Relaxed structures from a DFT study of an In vacancy near the interface of Al2O3 on As-terminated In0.5Ga0.5As(001)

They can include metastable forms and reference structures, such as a clean host or a free molecule. Learned potentials proposed many of the starting structures, and made any amorphous part.

A periodic cell (Al58As56Ga24H4In23O81, charge +2, net moment 1 μB), relaxed in HSE06:
246
Lattice="11.849 0 0 0 11.7451 0 -0.5169 -0.4714 31.2563" pbc="T T T"
As 0.902 0.737 0.222
As 4.151 4.75 0.232
As 7.912 2.074 0.258
As 8.098 7.735 0.293
As 10.642 4.863 0.407
H 5.254 5.779 0.427
As 0.645 6.529 0.492
As 3.438 9.362 0.662
As 9.572 9.684 0.677
In 11.786 2.768 1.528
In 5.784 8.743 1.531
Ga 2.638 11.505 1.594
Ga 8.482 0.001 1.728
In 5.688 2.967 1.696
Ga 2.61 5.763 1.883
Ga 8.996 5.941 1.876
In 11.674 8.617 1.915
As 4.055 1.342 3.06
As 10.061 1.391 3.074
As 7.385 4.41 3.143
As 4.173 7.231 3.182
As 7.22 10.18 3.216
As 1.394 4.14 3.262
As 1.367 10.199 3.31
As 10.132 7.262 3.553
In 5.622 -0.067 4.625
Ga 8.678 2.784 4.569
Ga 2.803 8.714 4.637
Ga 2.744 2.761 4.701
In 5.704 5.743 4.667
In 11.524 11.658 4.667
In 11.722 5.603 4.779
Ga 8.62 8.747 4.755
As 7.274 1.378 6.074
As 1.397 7.257 6.115
As 1.217 1.416 6.245
As 10.071 4.142 6.216
As 4.15 4.202 6.178
As 7.273 7.22 6.167
As 4.073 10.224 6.159
As 10.017 10.177 6.182
Ga 3.067 6.039 7.329
Ga 8.665 -0.06 7.536
Ga 8.696 5.771 7.618
In 11.628 8.69 7.632
In 5.739 8.782 7.616
Ga 2.667 -0.104 7.654
In 5.788 2.819 7.672
As 11.64 2.954 7.742
As 10.121 1.412 8.941
As 4.141 1.329 9.082
As 7.361 4.305 9.1
As 4.183 7.232 9.097
As 10.082 7.178 9.094
As 1.394 10.122 9.105
As 7.373 10.218 9.072
In -0.125 5.527 10.359
In 11.66 -0.099 10.498
Ga 8.764 2.84 10.516
In 5.772 -0.143 10.603
In 5.752 5.74 10.571
Ga 2.752 8.629 10.564
Ga 8.709 8.708 10.555
Ga 3.041 2.554 10.863
As 1.358 7.079 11.906
As 7.394 1.403 11.981
As 10.128 4.218 12.01
As 7.315 7.244 12.007
As 4.195 10.046 11.977
As 10.09 10.195 11.999
As 1.337 1.354 12.051
As 4.181 4.286 12.097
Ga 2.812 -0.198 13.334
Ga 8.684 5.714 13.385
In -0.185 8.614 13.422
Ga 8.768 -0.019 13.482
Ga 2.647 5.681 13.504
In -0.195 2.824 13.649
In 5.862 2.824 13.588
In 5.76 8.649 13.61
As 4.159 1.247 14.773
As 9.991 7.147 14.841
As 1.41 10.197 14.776
As 4.014 7.121 14.91
As 7.41 10.283 14.884
As 10.115 1.338 15.148
As 1.383 4.259 15.15
As 7.351 4.432 15.053
Ga 8.782 8.778 16.293
Ga 2.853 8.857 16.261
In 5.63 -0.189 16.386
Ga 2.793 2.521 16.405
Ga 8.706 2.939 16.507
In 11.519 5.801 16.493
In -0.088 -0.248 16.578
In 5.511 5.724 16.56
As 0.747 7.989 17.48
As 6.582 7.971 17.489
H 8.426 0.332 17.746
As 2.131 0.54 17.729
As 4.576 3.53 17.718
As 7.315 1.367 17.786
As 4.671 9.59 17.827
As 10.639 9.472 17.889
As 10 4.509 18.244
H 1.067 7.705 18.931
Al 3.027 3.945 19.434
O 9.616 -0.239 19.734
O 1.423 4.658 19.751
O 6.879 5.907 19.819
O 0.003 1.954 19.935
Al -0.144 3.74 19.87
Al 6.918 7.85 19.903
Al 1.573 1.035 20.039
Al 8.632 5.718 19.979
Al 7.461 1.744 20.231
O 6.946 9.625 20.174
O 4.548 0.325 20.316
O 8.778 7.491 20.392
Al 10.41 1.053 20.497
O 9.136 2.338 20.518
O 2.769 2.454 20.539
Al 8.349 10.67 20.509
O 3.831 5.157 20.554
O 6.068 2.773 20.722
Al 5.661 10.824 20.676
Al 4.48 1.927 20.793
Al 5.478 5.754 20.874
O 7.152 0.161 20.979
Al 2.143 5.831 21.045
O 5.455 7.521 21.082
O 1.132 -0.135 21.246
O 2.643 7.51 21.414
O 11.16 3.855 21.593
O 8.747 4.96 21.601
O 0.4 6.379 21.601
Al 9.842 8.243 21.664
O -0.306 8.878 21.842
O 9.139 9.872 21.873
Al 9.339 3.323 22.014
Al 4.146 8.315 22.021
O 4.751 10.03 22.04
O 10.508 0.752 22.275
O 6.241 5.126 22.398
Al 1.087 7.846 22.388
Al 0.648 10.397 22.351
O 4.379 2.652 22.507
Al 6.163 3.326 22.465
O 1.996 4.763 22.51
O 7.786 2.553 22.635
Al 0.193 4.985 22.635
Al 2.723 3.232 22.851
Al 7.922 5.889 22.923
O 9.266 7.164 22.986
O 1.93 9.395 23.026
Al 9.732 10.844 23.222
Al 11.415 1.85 23.337
O 1.247 2.427 23.34
Al 4.792 10.973 23.601
O 5.892 0.75 23.744
O 10.1 3.004 23.67
O 4.104 7.721 23.727
O 11.41 10.73 23.809
O 8.474 0.021 24.018
Al 7.477 1.478 24.007
O 3.544 0.509 24.141
O 1.236 7.295 24.092
O 7.083 7.04 24.244
O 6.107 3.155 24.313
O -0.397 5.165 24.327
O 8.313 4.85 24.387
O 6.13 10.015 24.394
Al 4.644 1.929 24.456
O 9.044 9.436 24.521
Al 8.799 7.714 24.623
Al 2.576 8.568 24.56
O 3.231 3.299 24.653
Al 5.389 7.184 24.797
Al 9.958 4.289 24.896
O 3.762 9.962 24.863
O -0.047 1.392 25.017
Al 7.715 10.45 24.972
Al 6.674 4.635 25.105
Al 1.507 2.37 25.242
O 5.107 5.48 25.277
Al 0.815 6.091 25.331
Al -0.138 -0.298 25.394
Al 3.018 -0.308 25.685
O 7.9 1.665 25.803
Al 3.603 4.617 25.835
O 1.347 10.736 25.945
O 2.467 5.892 25.958
O 9.573 6.982 25.961
Al 5.319 9.842 26.007
O 2.457 1.289 26.3
O 4.945 1.96 26.273
O 0.98 3.664 26.268
O 5.328 8.085 26.334
O 2.217 8.43 26.317
O 9.859 3.449 26.445
O 10.32 0.029 26.49
Al 9.529 1.659 26.595
O 7.113 10.249 26.61
Al 6.561 2.331 26.756
O 6.811 4.094 26.755
O 0.299 6.69 26.934
O 4.409 11.095 26.896
Al 10.589 7.542 27.246
O 11.143 9.239 27.278
Al 1.131 9.545 27.345
Al 3.502 2.028 27.542
O 3.519 3.846 27.468
Al 2.154 6.986 27.474
Al 1.1 3.639 28.001
Al 10.627 10.816 27.995
Al 5.208 7.609 28.065
Al 9.687 3.704 28.288
O 3.831 6.52 28.261
Al 7.687 10.017 28.273
O 9.374 1.927 28.367
O 6.902 2.023 28.425
Al 6.749 4.83 28.357
O 8.377 8.462 28.421
O 0.466 11.111 28.39
O 6.584 6.565 28.451
O 1.856 2.119 28.636
O 11.343 4.097 28.693
O 1.686 5.264 28.731
O 1.783 8.44 28.662
O 9.052 11.109 28.734
Al 4.751 11.211 28.655
O 8.458 4.899 28.768
O 10.327 6.751 28.835
O 4.707 9.145 28.812
O 4.451 1.327 28.908
Al 3.609 4.884 28.981
O 6.548 11.176 29.024
Al 8.428 6.844 29.094
Al 8 0.803 29.195
O 5.42 4.085 29.239
O 2.982 11.032 29.214
Al 1.555 0.447 29.348
Al -0.086 5.735 29.318
Al 3.059 9.269 29.593
Al 5.67 2.34 29.686
H 9.482 9.413 30.507

A periodic cell (Al58As56Ga24H4In23O81, charge +1), relaxed in HSE06:
246
Lattice="11.849 0 0 0 11.7451 0 -0.5169 -0.4714 31.2563" pbc="T T T"
As 0.889 0.737 0.228
As 4.118 4.735 0.234
As 7.876 2.073 0.269
As 8.064 7.716 0.297
As 10.593 4.832 0.421
H 5.222 5.76 0.441
As 0.601 6.499 0.522
As 3.402 9.343 0.665
As 9.536 9.664 0.689
In 11.765 2.758 1.555
In 5.733 8.708 1.562
Ga 2.595 11.478 1.628
Ga 8.444 -0.017 1.736
In 5.643 2.954 1.739
Ga 2.574 5.73 1.91
Ga 8.933 5.906 1.899
In 11.628 8.593 1.946
As 3.996 1.339 3.095
As 10.019 1.381 3.068
As 7.292 4.418 3.207
As 4.131 7.197 3.212
As 7.174 10.164 3.22
As 1.361 4.122 3.302
As 1.336 10.154 3.34
As 10.081 7.228 3.564
Ga 8.627 2.774 4.565
In 5.577 11.665 4.637
Ga 2.755 8.65 4.704
In 11.477 11.634 4.652
Ga 2.732 2.784 4.787
In 11.714 5.63 4.824
In 5.551 5.697 4.802
Ga 8.563 8.712 4.758
As 7.221 1.38 6.075
As 1.17 1.372 6.248
As 10.05 4.109 6.194
As 1.4 7.207 6.209
As 7.233 7.183 6.183
As 4.041 10.204 6.17
As 9.952 10.174 6.156
As 3.935 4.271 6.366
Ga 8.601 -0.086 7.527
In 5.713 2.853 7.635
Ga 8.692 5.75 7.63
In 5.671 8.719 7.632
In 11.587 8.695 7.571
As 11.593 2.877 7.704
Ga 2.637 11.605 7.685
Ga 2.452 5.743 7.925
As 10.086 1.356 8.917
As 4.163 1.289 9.076
As 7.339 4.285 9.089
As 10.137 7.137 9.078
As 4.115 7.192 9.084
As 1.385 10.066 9.113
As 7.362 10.152 9.053
In 0.307 5.577 9.975
In -0.169 -0.113 10.47
Ga 8.831 2.884 10.488
In 5.741 5.771 10.537
Ga 8.755 8.672 10.528
In 5.833 -0.144 10.592
Ga 2.82 8.619 10.601
Ga 3.098 2.524 10.86
As 10.355 4.325 11.775
As 1.374 7.09 11.905
As 1.36 1.35 12.026
As 7.453 1.432 11.954
As 7.355 7.226 11.98
As 4.244 10.076 11.985
As 10.11 10.191 11.98
As 4.208 4.284 12.087
Ga 2.85 -0.178 13.323
Ga 8.825 5.704 13.257
In -0.155 8.622 13.402
Ga 8.801 -0.008 13.453
Ga 2.667 5.689 13.482
In 5.905 2.833 13.561
In -0.184 2.879 13.553
In 5.808 8.645 13.581
As 4.193 1.269 14.766
As 10.025 7.144 14.814
As 1.45 10.203 14.756
As 4.055 7.122 14.887
As 7.444 10.291 14.862
As 7.44 4.452 14.973
As 10.164 1.369 15.093
As 1.401 4.257 15.124
Ga 2.892 8.857 16.239
Ga 8.817 8.783 16.26
In 5.663 -0.187 16.359
Ga 2.82 2.542 16.389
In -0.048 -0.226 16.532
Ga 8.741 2.949 16.454
In 5.58 5.728 16.508
In 11.552 5.807 16.471
As 0.778 8 17.458
As 6.624 7.978 17.477
H 8.46 0.355 17.73
As 2.153 0.564 17.722
As 4.604 3.556 17.704
As 7.345 1.388 17.753
As 4.709 9.595 17.815
As 10.673 9.491 17.851
As 10.019 4.526 18.234
H 1.094 7.723 18.913
Al 3.045 3.96 19.418
O 9.63 -0.232 19.733
O 1.438 4.668 19.747
O 6.898 5.915 19.819
O 0.011 1.967 19.933
Al -0.134 3.754 19.862
Al 6.935 7.855 19.892
Al 1.583 1.048 20.029
Al 8.652 5.726 19.974
Al 7.469 1.753 20.197
O 6.959 9.628 20.175
O 4.549 0.334 20.322
O 8.795 7.5 20.39
Al 10.418 1.065 20.492
O 9.139 2.346 20.518
O 2.781 2.471 20.532
Al 8.358 10.679 20.501
O 3.844 5.168 20.551
O 6.082 2.777 20.719
Al 5.665 10.828 20.657
Al 4.489 1.939 20.786
Al 5.492 5.761 20.867
O 7.157 0.172 20.952
Al 2.154 5.84 21.039
O 5.468 7.527 21.077
O 1.137 -0.119 21.243
O 2.654 7.521 21.409
O 11.17 3.863 21.589
O 8.759 4.97 21.602
O 0.41 6.389 21.595
Al 9.848 8.254 21.664
O -0.299 8.89 21.836
O 9.145 9.885 21.872
Al 9.346 3.331 22.012
Al 4.16 8.322 22.015
O 4.762 10.037 22.034
O 10.514 0.763 22.273
Al 0.652 10.411 22.346
O 6.25 5.132 22.395
Al 1.096 7.859 22.377
O 4.387 2.664 22.503
Al 6.174 3.332 22.462
O 2.005 4.777 22.508
O 7.798 2.567 22.646
Al 0.201 4.995 22.63
Al 2.732 3.245 22.846
Al 7.929 5.896 22.923
O 9.269 7.177 22.987
O 1.936 9.41 23.02
Al 9.735 10.86 23.218
Al 11.425 1.862 23.331
O 1.255 2.442 23.335
Al 4.798 10.983 23.595
O 5.896 0.761 23.741
O 10.112 3.016 23.67
O 4.111 7.73 23.722
O 11.411 10.736 23.807
O 8.478 0.034 24.02
Al 7.479 1.491 24.013
O 3.549 0.518 24.139
O 1.243 7.31 24.081
O 7.085 7.05 24.243
O 6.11 3.163 24.312
O -0.393 5.178 24.322
O 8.318 4.859 24.391
O 6.134 10.028 24.394
Al 4.648 1.939 24.456
O 9.045 9.447 24.52
Al 8.8 7.725 24.624
Al 2.58 8.58 24.555
O 3.235 3.308 24.651
Al 5.391 7.19 24.797
Al 9.965 4.297 24.9
O 3.766 9.972 24.858
O -0.035 1.394 25.006
Al 7.719 10.461 24.974
Al 6.677 4.64 25.109
Al 1.511 2.377 25.241
O 5.109 5.486 25.278
Al 0.815 6.115 25.32
Al -0.137 -0.291 25.393
Al 3.021 -0.3 25.684
O 7.894 1.67 25.811
Al 3.602 4.625 25.839
O 1.349 10.742 25.941
O 2.462 5.896 25.953
O 9.57 6.994 25.963
Al 5.322 9.85 26.006
O 2.459 1.295 26.298
O 4.943 1.97 26.274
O 0.974 3.661 26.271
O 5.326 8.093 26.332
O 2.221 8.436 26.313
O 9.857 3.455 26.45
O 10.324 0.044 26.492
Al 9.521 1.667 26.607
O 7.117 10.253 26.61
Al 6.556 2.336 26.769
O 6.807 4.099 26.759
O 0.295 6.712 26.914
O 4.409 11.099 26.896
Al 10.586 7.549 27.252
O 11.139 9.25 27.28
Al 1.131 9.552 27.343
Al 3.495 2.036 27.548
O 3.511 3.855 27.47
Al 2.142 6.99 27.475
Al 1.093 3.647 28.003
Al 10.627 10.827 28
Al 5.198 7.615 28.065
Al 9.68 3.709 28.301
O 3.822 6.522 28.258
Al 7.688 10.02 28.276
O 9.365 1.934 28.375
O 6.894 2.028 28.436
Al 6.741 4.838 28.361
O 6.575 6.573 28.446
O 8.38 8.464 28.422
O 0.469 11.121 28.387
O 1.851 2.125 28.637
O 11.337 4.097 28.703
O 1.67 5.279 28.729
O 1.779 8.448 28.658
O 9.049 11.117 28.734
Al 4.746 11.214 28.659
O 8.45 4.908 28.767
O 10.329 6.751 28.838
O 4.697 9.149 28.812
O 4.447 1.332 28.906
Al 3.6 4.89 28.991
O 6.543 11.175 29.023
Al 8.422 6.849 29.108
Al 7.988 0.807 29.213
O 5.412 4.093 29.241
O 2.979 11.037 29.219
Al 1.551 0.453 29.361
Al -0.1 5.727 29.356
Al 3.051 9.273 29.603
Al 5.659 2.347 29.702
H 9.461 9.396 30.522

A periodic cell (Al58As56Ga24H4In23O81, charge +1), relaxed in HSE06:
246
Lattice="11.849 0 0 0 11.7451 0 -0.5169 -0.4714 31.2563" pbc="T T T"
As 0.909 0.73 0.222
As 4.149 4.744 0.224
As 7.901 2.064 0.255
As 8.097 7.722 0.291
As 10.644 4.84 0.403
H 5.26 5.763 0.419
As 0.645 6.512 0.498
As 3.441 9.349 0.658
As 9.572 9.668 0.679
In 11.781 2.748 1.545
In 5.779 8.728 1.55
Ga 2.633 11.486 1.605
Ga 8.478 -0.017 1.734
In 5.67 2.953 1.705
Ga 2.619 5.756 1.893
Ga 8.995 5.92 1.873
In 11.667 8.595 1.929
As 4.048 1.323 3.071
As 10.053 1.363 3.083
As 7.377 4.394 3.136
As 4.183 7.22 3.204
As 7.221 10.164 3.228
As 1.395 4.133 3.262
As 1.365 10.173 3.318
As 10.125 7.237 3.558
Ga 8.658 2.76 4.571
In 5.62 11.661 4.645
Ga 2.737 2.756 4.714
In 5.729 5.737 4.694
Ga 2.805 8.701 4.668
In 11.509 11.613 4.682
In 11.723 5.587 4.795
Ga 8.622 8.723 4.778
As 7.265 1.358 6.097
As 1.399 7.236 6.137
As 1.205 1.384 6.231
As 10.054 4.108 6.192
As 4.164 4.19 6.176
As 7.3 7.201 6.212
As 10.022 10.132 6.217
As 4.069 10.223 6.186
Ga 3.085 6.021 7.344
Ga 8.651 -0.101 7.559
In 5.748 8.776 7.639
Ga 2.694 -0.067 7.703
In 5.745 2.771 7.712
As 11.62 2.896 7.688
Ga 8.75 5.749 7.677
In 11.623 8.634 7.697
As 10.117 1.383 8.938
As 7.344 4.29 9.102
As 4.184 7.23 9.111
As 1.392 10.13 9.112
As 7.374 10.197 9.116
As 4.001 1.462 9.168
As 10.267 6.98 9.193
In 0.313 5.179 10.377
In -0.167 -0.078 10.537
Ga 8.788 2.862 10.516
Ga 8.79 8.623 10.544
In 5.713 -0.07 10.581
Ga 2.542 3.055 10.595
In 5.731 5.718 10.602
Ga 2.74 8.634 10.581
As 1.345 7.099 11.928
As 1.373 1.409 12.024
As 7.398 1.416 11.965
As 10.198 4.239 11.976
As 7.332 7.228 11.997
As 4.202 10.063 11.97
As 10.095 10.185 11.993
As 4.126 4.276 12.079
Ga 2.816 -0.152 13.301
Ga 8.726 5.71 13.358
In -0.174 8.634 13.439
Ga 8.762 -0.02 13.464
In 5.827 2.842 13.536
Ga 2.692 5.731 13.494
In -0.202 2.786 13.631
In 5.774 8.654 13.587
As 4.159 1.264 14.774
As 9.998 7.151 14.847
As 1.434 10.229 14.775
As 4.038 7.147 14.936
As 7.414 10.283 14.881
As 7.355 4.428 15.017
As 1.387 4.267 15.118
As 10.113 1.327 15.151
Ga 8.796 8.786 16.293
Ga 2.863 8.879 16.272
In 5.632 -0.182 16.37
Ga 2.786 2.553 16.392
Ga 8.703 2.941 16.473
In 11.54 5.796 16.478
In -0.069 -0.24 16.58
In 5.542 5.726 16.554
As 0.756 7.992 17.478
As 6.596 7.981 17.498
H 8.429 0.342 17.736
As 2.138 0.582 17.75
As 4.576 3.53 17.732
As 7.317 1.377 17.767
As 4.693 9.609 17.849
As 10.654 9.477 17.893
As 10 4.517 18.237
H 1.081 7.703 18.928
Al 3.023 3.953 19.438
O 9.605 -0.237 19.738
O 1.419 4.662 19.753
O 6.884 5.907 19.824
Al -0.154 3.746 19.863
Al 6.921 7.849 19.904
O -0.001 1.958 19.95
Al 8.639 5.719 19.975
Al 1.572 1.046 20.059
Al 7.461 1.746 20.201
O 6.944 9.62 20.187
O 4.522 0.342 20.322
O 8.78 7.491 20.398
Al 10.403 1.055 20.495
O 9.132 2.339 20.518
Al 8.335 10.675 20.512
O 2.758 2.488 20.624
O 3.83 5.163 20.561
Al 5.634 10.821 20.633
O 6.085 2.786 20.715
Al 4.494 1.947 20.782
Al 5.481 5.752 20.875
O 7.129 0.167 20.951
Al 2.139 5.837 21.046
O 5.456 7.518 21.085
O 1.129 -0.128 21.261
O 2.639 7.516 21.413
O 11.155 3.861 21.589
O 8.748 4.962 21.601
O 0.398 6.383 21.602
Al 9.837 8.25 21.665
O -0.31 8.883 21.847
O 9.134 9.88 21.876
Al 9.339 3.324 22.011
Al 4.147 8.317 22.014
O 4.741 10.034 22.024
O 10.5 0.747 22.275
O 6.245 5.127 22.402
Al 1.083 7.849 22.389
Al 0.644 10.399 22.357
O 4.407 2.651 22.508
Al 6.177 3.328 22.464
O 1.994 4.76 22.504
O 7.794 2.553 22.643
Al 0.195 4.983 22.631
Al 2.717 3.203 22.764
Al 7.926 5.891 22.921
O 9.264 7.17 22.988
O 1.924 9.397 23.03
Al 9.732 10.855 23.219
Al 11.417 1.847 23.328
O 1.245 2.421 23.311
Al 4.793 10.975 23.586
O 10.105 3.001 23.667
O 4.103 7.723 23.722
O 5.893 0.747 23.752
O 11.406 10.733 23.814
O 8.471 0.023 24.019
Al 7.474 1.482 24.014
O 3.541 0.51 24.125
O 1.237 7.294 24.09
O 6.117 3.154 24.316
O -0.399 5.166 24.321
O 7.082 7.035 24.25
Al 4.639 1.937 24.439
O 8.319 4.851 24.385
O 6.127 10.008 24.381
O 9.041 9.436 24.523
O 3.222 3.294 24.622
Al 8.797 7.715 24.626
Al 2.576 8.568 24.556
Al 5.384 7.18 24.792
Al 9.962 4.285 24.893
O 3.761 9.965 24.854
O -0.032 1.398 25.007
Al 7.709 10.449 24.963
Al 6.676 4.641 25.099
Al 1.524 2.382 25.212
O 5.103 5.475 25.267
Al 0.819 6.085 25.324
Al -0.132 -0.287 25.394
Al 3.019 -0.302 25.673
O 7.898 1.665 25.808
Al 3.594 4.608 25.812
O 1.35 10.739 25.942
O 2.473 5.896 25.95
O 9.571 6.985 25.964
Al 5.315 9.842 25.996
O 0.987 3.673 26.247
O 2.457 1.295 26.284
O 4.939 1.968 26.263
O 5.322 8.085 26.327
O 2.22 8.433 26.314
O 9.86 3.448 26.444
O 10.327 0.04 26.489
Al 9.524 1.661 26.6
O 7.108 10.246 26.601
O 6.812 4.1 26.75
Al 6.555 2.338 26.751
O 0.301 6.694 26.922
O 4.408 11.098 26.886
Al 10.593 7.542 27.245
O 11.143 9.241 27.277
Al 1.134 9.549 27.342
Al 3.499 2.03 27.53
O 3.511 3.849 27.455
Al 2.153 6.987 27.468
Al 1.103 3.643 27.982
Al 10.627 10.819 27.992
Al 5.205 7.611 28.059
Al 9.686 3.705 28.29
O 3.829 6.522 28.258
Al 7.685 10.018 28.264
O 9.37 1.931 28.37
O 6.896 2.026 28.42
Al 6.748 4.834 28.352
O 6.582 6.568 28.445
O 8.377 8.463 28.418
O 0.467 11.114 28.386
O 1.852 2.12 28.622
Al 4.748 11.213 28.646
O 11.347 4.097 28.681
O 1.684 5.267 28.721
O 1.782 8.443 28.658
O 9.048 11.112 28.723
O 8.457 4.903 28.764
O 10.332 6.75 28.833
O 4.705 9.148 28.803
O 4.448 1.33 28.897
Al 3.607 4.884 28.972
O 6.545 11.177 29.014
Al 8.428 6.847 29.097
Al 7.992 0.804 29.195
O 5.416 4.087 29.227
O 2.982 11.033 29.207
Al 1.555 0.45 29.346
Al -0.087 5.727 29.328
Al 3.059 9.27 29.592
Al 5.665 2.342 29.684
H 9.489 9.4 30.51

A periodic cell (Al58As56Ga24H4In23O81, net moment 1 μB), relaxed in HSE06:
246
Lattice="11.849 0 0 0 11.7451 0 -0.5169 -0.4714 31.2563" pbc="T T T"
As 0.944 0.754 0.245
As 7.918 2.076 0.263
As 4.022 4.684 0.259
As 8.085 7.738 0.275
As 10.629 4.821 0.421
H 5.098 5.734 0.493
As 0.615 6.495 0.55
As 3.414 9.321 0.65
As 9.591 9.643 0.718
In 0.003 2.774 1.598
In 5.735 8.707 1.582
Ga 2.637 11.45 1.631
Ga 8.505 -0.007 1.722
In 5.641 2.945 1.692
Ga 8.962 5.954 1.851
Ga 2.475 5.66 2.038
In 11.65 8.542 2.043
As 10.096 1.369 3.048
As 4.043 1.323 3.068
As 7.346 4.422 3.058
As 4.117 7.169 3.202
As 7.202 10.202 3.188
As 1.383 10.139 3.363
As 1.146 4.16 3.524
As 10.093 7.16 3.624
Ga 8.863 2.985 4.475
In 5.669 -0.024 4.661
Ga 2.753 2.775 4.7
In 5.698 5.71 4.665
Ga 2.699 8.539 4.74
Ga 8.62 8.76 4.692
In 11.552 11.652 4.681
In 10.832 5.081 5.197
As 7.44 1.461 5.996
As 1.206 6.939 6.011
As 7.27 7.253 6.111
As 4.108 10.145 6.115
As 4.18 4.188 6.156
As 10.054 10.14 6.17
As 1.386 1.299 6.266
Ga 8.761 -0.019 7.494
As -0.064 2.887 7.495
Ga 2.732 5.711 7.484
Ga 8.839 5.893 7.48
In -0.092 8.62 7.528
In 5.852 2.793 7.594
In 5.738 8.737 7.627
Ga 2.832 11.559 7.683
As 10.294 1.441 8.929
As 1.425 4.143 9.02
As 7.482 4.346 8.951
As 4.141 7.142 8.997
As 7.418 10.237 9.027
As 4.249 1.311 9.074
As 10.122 7.273 9.078
As 1.458 10.078 9.079
Ga 8.84 2.89 10.419
In -0.087 -0.12 10.495
Ga 2.865 2.754 10.524
In 5.795 5.742 10.465
In 11.651 5.679 10.476
Ga 2.834 8.589 10.514
Ga 8.744 8.758 10.532
In 5.836 -0.134 10.58
As 7.476 1.436 11.926
As 1.415 7.127 11.943
As 7.346 7.244 11.95
As 4.244 10.05 11.95
As 1.448 1.378 11.987
As 10.134 4.224 12.029
As 4.21 4.256 11.984
As 10.145 10.217 11.996
Ga 2.863 -0.164 13.283
Ga 8.824 0.015 13.449
Ga 2.74 5.663 13.441
Ga 8.694 5.731 13.367
In -0.131 8.651 13.433
In 5.873 2.843 13.484
In -0.116 2.798 13.581
In 5.802 8.647 13.559
As 4.211 1.264 14.751
As 10.022 7.159 14.824
As 1.473 10.239 14.769
As 7.459 10.29 14.845
As 4.061 7.126 14.892
As 7.356 4.429 15.02
As 10.172 1.364 15.129
As 1.437 4.258 15.109
Ga 2.896 8.866 16.236
In 5.68 -0.19 16.34
Ga 8.831 8.797 16.27
Ga 2.837 2.534 16.383
Ga 8.737 2.956 16.461
In 5.555 5.734 16.542
In 11.563 5.801 16.452
In -0.035 -0.227 16.561
As 0.784 7.994 17.457
As 6.625 7.986 17.485
H 8.465 0.357 17.739
As 2.165 0.577 17.747
As 4.596 3.548 17.736
As 7.348 1.386 17.757
As 4.718 9.609 17.818
As 10.686 9.487 17.873
As 10.02 4.536 18.235
H 1.102 7.697 18.908
Al 3.033 3.959 19.435
O 9.626 -0.228 19.744
O 1.431 4.672 19.756
O 6.897 5.918 19.826
O 0.008 1.972 19.946
Al -0.143 3.759 19.867
Al 6.933 7.859 19.896
Al 1.581 1.057 20.049
Al 8.652 5.73 19.981
Al 7.471 1.756 20.196
O 6.957 9.631 20.187
O 4.543 0.348 20.33
O 8.793 7.504 20.399
Al 10.416 1.068 20.503
O 9.139 2.35 20.526
Al 8.353 10.684 20.512
O 2.77 2.486 20.589
O 3.84 5.173 20.559
O 6.093 2.787 20.724
Al 5.656 10.833 20.651
Al 4.497 1.955 20.786
Al 5.491 5.763 20.873
O 7.15 0.177 20.953
Al 2.15 5.845 21.046
O 5.465 7.53 21.08
O 1.131 -0.115 21.256
O 2.651 7.527 21.41
O 11.164 3.872 21.593
O 8.756 4.974 21.611
O 0.409 6.394 21.601
Al 9.845 8.259 21.672
O -0.302 8.894 21.846
O 9.143 9.891 21.881
Al 9.345 3.335 22.022
Al 4.159 8.326 22.018
O 4.758 10.043 22.033
O 10.51 0.767 22.284
O 6.25 5.136 22.401
Al 1.096 7.865 22.382
Al 0.648 10.415 22.359
O 4.402 2.669 22.508
Al 6.18 3.336 22.47
O 2.004 4.777 22.51
Al 0.201 4.998 22.636
O 7.802 2.569 22.658
Al 2.729 3.233 22.814
Al 7.927 5.9 22.933
O 9.27 7.18 22.994
O 1.935 9.414 23.025
Al 9.732 10.862 23.231
Al 11.424 1.864 23.341
O 1.252 2.443 23.328
Al 4.799 10.986 23.598
O 10.114 3.022 23.679
O 4.111 7.732 23.723
O 5.896 0.762 23.752
O 11.409 10.74 23.818
O 8.476 0.039 24.03
Al 7.475 1.498 24.029
O 3.547 0.522 24.137
O 1.247 7.312 24.08
O 7.085 7.056 24.244
O 6.116 3.164 24.32
O -0.394 5.184 24.324
O 8.315 4.862 24.402
O 6.134 10.028 24.394
Al 4.645 1.945 24.46
O 9.045 9.451 24.523
O 3.232 3.308 24.643
Al 8.8 7.728 24.632
Al 2.582 8.582 24.562
Al 5.389 7.187 24.799
Al 9.966 4.303 24.913
O 3.767 9.974 24.858
O -0.024 1.397 25.01
Al 7.716 10.463 24.978
Al 6.677 4.637 25.125
Al 1.522 2.384 25.235
O 5.108 5.484 25.278
Al 0.817 6.119 25.32
Al -0.133 -0.285 25.405
Al 3.025 -0.296 25.686
O 7.888 1.672 25.825
Al 3.597 4.623 25.84
O 1.354 10.744 25.943
O 2.464 5.9 25.952
O 9.571 6.993 25.966
Al 5.323 9.847 26.009
O 2.464 1.3 26.296
O 4.94 1.979 26.277
O 0.979 3.669 26.262
O 5.322 8.09 26.33
O 2.226 8.438 26.317
O 10.325 0.052 26.498
O 9.853 3.458 26.46
Al 9.516 1.672 26.621
O 7.117 10.246 26.611
Al 6.55 2.337 26.788
O 6.798 4.101 26.775
O 0.294 6.726 26.9
O 4.417 11.108 26.889
Al 10.584 7.55 27.262
O 11.14 9.254 27.281
Al 1.133 9.554 27.347
O 3.506 3.86 27.477
Al 2.131 6.985 27.485
Al 3.491 2.041 27.557
Al 1.094 3.656 27.997
Al 10.629 10.829 28.007
Al 5.191 7.612 28.066
Al 9.677 3.709 28.325
O 3.816 6.521 28.268
Al 7.696 10.014 28.277
O 9.362 1.935 28.384
Al 6.733 4.843 28.38
O 6.572 6.578 28.444
O 8.403 8.459 28.398
O 0.47 11.127 28.387
O 6.888 2.034 28.453
O 1.851 2.129 28.629
O 11.341 4.091 28.699
O 1.658 5.291 28.723
O 1.776 8.451 28.659
O 9.049 11.115 28.735
Al 4.75 11.216 28.655
O 8.446 4.912 28.774
O 10.338 6.743 28.846
O 4.699 9.152 28.799
O 4.45 1.335 28.91
Al 3.589 4.89 29.012
O 6.545 11.17 29.017
Al 8.43 6.855 29.118
Al 7.987 0.804 29.228
O 2.983 11.036 29.201
O 5.4 4.103 29.264
Al 1.559 0.455 29.366
Al -0.111 5.708 29.4
Al 3.054 9.274 29.599
Al 5.654 2.354 29.726
H 9.595 9.348 30.571
